{"compound": "K2HfI6", "space_group": "R-3", "method": "r2SCAN+D3(BJ)", "density [g/cm³]": 4.564, "mean distance to the nearest neighbour [Å]": 2.995, "lattice constant a [Å]": 8.143, "lattice constant c [Å]": 19.35, "mean distance from the K site to its 6 nearest neighbours [Å]": 3.668}